Calculated properties

According to HSE06, monoclinic rubidium lithium tantalum oxide (Rb2LiTaO4) (space group P2/c, No. 13) has a calculated smallest direct band-gap energy E_g,dir of 5.44 eV. According to HSE06, hexagonal potassium niobium sulfide (KNbS2) (space group P63/mmc, No. 194) has a calculated smallest direct band-gap energy E_g,dir of 1.49 eV.